First-principles data

## Zr4Pt2N [Fd-3m, no. 227], neutral N monovacancy (V_N), N-rich conditions
r²SCAN results
unrelaxed formation energy: 4.79 eV
change of net moment: 0.0 μB

## monoclinic HfO2 [P21/c], In on Hf's site next to interstitial H
HSE results
binding energy (positive if they attract) (In_Hf(0) + H_i(+1) → In_Hf–H_i(+1)): 0.29 eV
binding energy (positive if they attract) (In_Hf(-1) + H_i(+1) → In_Hf–H_i(0)): 0.48 eV
binding energy (positive if they attract) (In_Hf(-1) + H_i(-1) → In_Hf–H_i(-2)): -0.13 eV

## WRu3 [P-6m2, no. 187], Al as a dilute alloying solute
r²SCAN results
remark: it replaces Ru
heat of solution at saturation: 0.66 eV
change of volume: 0.8 Å³ per solute atom

## CsCdP3O9 [Pnma, no. 62], Cd monovacancy (V_Cd)
r²SCAN with HSE06 band edges results
remark: further charges may be stable
transition level above valence band (-1/-2): 2.79 eV
transition level below conduction band (-1/-2): 3.64 eV

## Na2RuO3 [C2/c], (010) surface, ending in half a plane of Na2Ru2 over 2 O
r²SCAN results
outer atoms move out from slab middle (Ru): -0.34 Å
outer atoms move out from slab middle (Na): 0.06 Å

## Cu2GaCrO4 [P-3m1], (01-11) surface, ending in half a plane of Cr over O
r²SCAN+U results
empty surface states below conduction bottom: 0.61 eV
tensile surface stress averaged over directions: 0.7 N/m

## CuScHfSe4 [Imma, no. 74], Cu monovacancy (V_Cu)
HSE results
transition level above valence band (0/-1): 0.00 eV
transition level below conduction band (0/-1): 0.59 eV

## CuPN2 [I-42d, no. 122], (102) surface plane, N-terminated, with Cu2P2N2 beneath, from the bulk band edges
HSE results
ionization energy: 5.97 eV

## ZnO, Ag dopant on a Zn site complexed with a N dopant on an O site (Ag_Zn–N_O)
HSE results
remark: the host may rearrange around N_O(+3)
binding energy (positive if they attract) (Ag_Zn(0) + N_O(+3) → Ag_Zn–N_O(+3)): 1.57 eV

## ScMn0.222Ag0.778Ge [P-62m, no. 189], statistically disordered mixed crystal
r²SCAN results
mixing energy: 10.0 meV/atom
interaction parameter: 0.174 eV per shared site
density: 6.51 g/cm³
volume above Vegard's law: 0.3 %

## Ca6Cu2Sn7 [C2/m, no. 12], (100) surface plane, Ca-terminated, with Sn beneath
r²SCAN results
tensile surface stress averaged over directions: 0.3 N/m

## US2I2 [C2/m, no. 12]
r²SCAN+rVV10 results
layer ionisation energy: 5.84 eV
layer electron affinity: 4.86 eV
layer thickness between outermost nuclei: 4.08 Å
layer spacing in the crystal: 7.09 Å
shortest contact between layers: 4.08 Å

## HfGe2F8 [C2/m, no. 12], (100) surface plane, Ge-terminated, with 3 F beneath
r²SCAN+rVV10 results
filled surface states above valence top: 0.16 eV
empty surface states below conduction bottom: 0.35 eV
tensile surface stress averaged over directions: 0.3 N/m

## BaSm2PtO5 [P4/mbm], Pt on Ba's site, in the growth that favours it most
r²SCAN with HSE06 band edges results
formation energy with Fermi level at valence band top (charge +2): 2.67 eV
formation energy with Fermi level at valence band top (charge +1): 3.08 eV
formation energy with Fermi level at valence band top (charge 0): 3.88 eV
formation energy with Fermi level at valence band top (charge -1): 4.99 eV
formation energy with Fermi level at valence band top (charge -2): 7.13 eV

## Ba2SiSe4 [P21/m, no. 11]
r²SCAN+rVV10 with HSE06 band edges results
n type limit below conduction band: 0.88 eV

## KZn4P3 [R-3m, no. 166], Al dopant on a Zn site (Al_Zn), 6c site (0, 0, 0.41)
r²SCAN with HSE06 band edges results
remark: further charges may be stable
transition level above valence band (+1/0): 1.19 eV
transition level below conduction band (+1/0): 0.01 eV